Calculated properties

## amorphous indium gallium oxide (In:Ga = 1:1 in atomic ratio) with interstitial oxygen, at a site where it rests at charge 0 as a peroxide ion, with O bonded to Ga at 1.92 Å, Ga at 2.08 Å, In at 2.56 Å, and O bonded to Ga at 2.07 Å, In at 2.12 Å
DD-PBE0 results
remark: a learned potential made the glass; not checked against measurements, and a related check on crystals missed; a single hole may be bound too weakly; one site in one model
transition level ε(1-/0) measured down from the CBM: 0.94 eV
transition level ε(2-/1-) measured down from the CBM: 1.28 eV
transition level ε(1-/0) measured from the VBM: 2.83 eV
transition level ε(2-/1-) measured from the VBM: 2.50 eV

## rock salt-type AlN:Zn,Ta (16.7% Zn, 8.33% Ta, relative to all cations), no applied stress, one SQS realization with cell contents Al36Zn8Ta4N48
HSE06 on r²SCAN+rVV10 geometries results
remark: the same calculation in r2SCAN+rVV10 missed its lab check
E − Ewz: 329.8 meV per formula unit

## a-In-Zn-O (cation ratio In:Zn = 1:5), O atom (neighbours Zn at 1.90 Å (which has 4 O), Zn at 2.00 Å (4 O), Zn at 2.00 Å (3 O), In at 2.37 Å (6 O); 3.14 Å from the defect) at interstitial H (charge -1; as H on metal; nearest metals Zn at 1.7 Å, Zn at 1.9 Å, Zn at 2.3 Å, Zn at 2.6 Å and Zn at 3.1 Å)
r²SCAN results
remark: such values missed their lab check; a learned potential made the glass; usually not the lowest form at this charge
¹⁷O C_Q: 5.50 MHz
quadrupolar asymmetry parameter ηQ: 0.24

## SiC (P6_3mc), interstitial lithium at a double Shockley-type stacking fault on (0001), (6,2) in Zhdanov notation,, 4H polytype, Zhdanov stacking sequence running towards the silicon face, in the +1 charge state
HSE06 on r²SCAN geometries (VASP) results
remark: not checked against measurements; uncertain by about 0.01 eV from the potential step across the fault
ΔE_seg (most stable site in or adjacent to the polar fault vs. the side where the guest is lower in energy, < 0 if bound): 0.009 eV

## BN (F-43m), B vacancy, q = -3
HSE06 results
remark: a lower structure may have been missed; this charge state may not be the stable one
distance from the vacancy site to its 4 nearest N neighbors: 1.69 Å

## amorphous oxide with a metal composition of In:Ga:Zn = 2:1:1, Zn atom (neighbours O at 1.88, 1.89 and 1.90 Å; nearest metal Ga at 2.91 Å; 2.22 Å from the defect) at an O vacancy (charge +2; the missing O was bonded to 2 In and 2 Zn; nearest metals Zn at 2.2 Å, Zn at 2.4 Å, In at 2.5 Å, In at 2.7 Å and Ga at 2.9 Å)
HSE06 ΔSCF on r²SCAN geometries results
remark: not checked against measurements; a learned potential made the glass; includes a lasting rearrangement of the glass; without the cell's charged background, about 0.2 eV higher per unit of positive charge
Zn 2p core-level shift (CLS) from the mean Zn binding energy in the pristine film: 0.53 eV

## formation of AlCl* and CH3CH(CH2)CH3* from Al(CH3CH(CH2)CH3)Cl* on the Al-terminated (110) facet of γ-phase TiAl
rev-vdW-DF2 results
Al-C separation at the saddle point for the dissociating bond: 2.62 Å
magnitude of the TS imaginary frequency with the slab atoms held fixed: 40 1/cm
net Bader charge of the adsorbate at the transition state: -0.96 e
zero-point vibrational energy correction to the forward reaction barrier: -0.01 eV

## single Mo adatom on Cu(111) with Ti in a quarter of its top layer
GGA-PBEsol results
remark: not checked against measurements; the added element's arrangement is assumed
activation energy for adatom hopping along the easiest direction: 0.342 eV
activation energy for adatom exchange with a surface atom: 0.695 eV

## amorphous InGaZnO4 with a low mass density of 5.53 g cm⁻³, Zn atom (bonded to 5 O; 3.76 Å from the defect) at an O vacancy holding one H (charge -1; as H on metal; the missing O was bonded to 3 In and 1 Ga; nearest metals Ga at 2.0 Å, In at 2.2 Å, In at 2.3 Å, In at 2.7 Å and In at 3.0 Å)
r²SCAN results
remark: not checked against measurements; a learned potential made the glass; metals trap two of the electrons, and in HSE06 such forms are almost never as stable as charge +1; without the cell's charged background, about 0.2 eV higher per unit of positive charge; with the core hole its sign may differ
initial-state Zn 1s core-level binding energy shift relative to the Zn average in the defect-free film: -0.25 eV
initial-state zinc 1s core-electron binding energy minus that of the same atom without the defect: -0.08 eV

## La_Hf–V_O pair at the 180° (100) DW in polar o-phase HfO2 (Pca2_1), wall without tetragonal-mode reversal or polar-layer shift, moving with O kept inside its metal tetrahedron, one q = +1 complex per 51 Å² of wall, located at (0.5, 0, 0.5) and (0.25, -0.25, 0.25) in the non-polar parent cell, 3-fold O site
PBEsol on r²SCAN+rVV10 geometries results
remark: not checked against measurements; depends on the cell's width
ΔE‡ for motion of the undefected domain wall, same area of wall: 0.321 eV

## L10 HgPd, at the r2SCAN equilibrium geometry
PBEsol + Boltzmann transport with a constant mean free path results
remark: not checked against measurements
transverse orbital magnetoresistance ratio averaged over three axes for field times mean free path of 100 T nm: 0.54 %
transverse orbital magnetoresistance ratio averaged over three axes for field times mean free path of 1000 T nm: 19 %
longitudinal orbital magnetoresistance Δρ/ρ at Bℓ = 100 T nm, averaged over three axes: 0.11 %
longitudinal orbital magnetoresistance Δρ/ρ at Bℓ = 1000 T nm, averaged over three axes: 2.5 %

## Ru (P63/mmc), in tension along [2-1-10], other stresses relaxed
RPBE results
true tensile stress at 1% strain: 4.37 GPa
true tensile stress at 2.5% strain: 10.2 GPa
true tensile stress at 5% strain: 18.1 GPa
true tensile stress at 7.5% strain: 23.6 GPa
true tensile stress at 10% strain: 26.8 GPa
true tensile stress at 12.5% strain: 27.5 GPa

## a vacancy of O at the head-to-tail 90° domain wall on (101) in tetragonal PbTiO3, charge +2, defect at (0.5, 0.5, 0) of the non-polar parent's cell, one defect per 89 Å² of wall
r²SCAN+rVV10 results
remark: not checked against measurements; the periodic cell distorts the wall's potential step; uncorrected for its images' field, which can attract the wall; a lower bound
overall energy barrier for the domain wall to pass the defect, easier direction: 0.207 eV
overall energy barrier for the domain wall to pass the defect, harder direction: 0.471 eV

## gas-phase reaction Si(CH3)3(N(C(CH3)(NCH3))(CH3)) → HMe-amd + Si(CH2)(CH3)2, HMe-amd: N,N'-dimethylacetamidine
ωB97M(2)//PBE0-D3(BJ) results
remark: not checked against measurements
ΔH_298K of reaction: 266.0 kJ/mol

## silicon (100) surface in the 2×1 reconstruction with one fluorine atom bonded to each dimer atom, C atom (in C5H13AlO; bonded to H, O and 2 C) of reacted AlMe2(OiPr) (turned into C5H13AlFO (with F from the slab, on Si)), adsorbate coverage of 0.85 per nm²
r²SCAN ΔSCF on r²SCAN+rVV10 geometries results
remark: not checked against measurements; other products may be lower
initial-state part of the C 1s shift (relative to C bonded to H, O and 2 C in gaseous AlMe2(OiPr)): 2.39 eV

## tungsten–gold neutral-atom pair in isolation, head-on approach along the lowest potential curve found, at the stated c.m. energy
scalar-relativistic ωB97M-V results
remark: not checked against measurements; lacks spin-orbit coupling, which matters here
distance of closest approach at 1 eV: 2.005 Å
distance of closest approach at 3 eV: 1.911 Å
distance of closest approach at 10 eV: 1.731 Å
distance of closest approach at 30 eV: 1.507 Å
distance of closest approach at 100 eV: 1.242 Å
distance of closest approach at 300 eV: 1.008 Å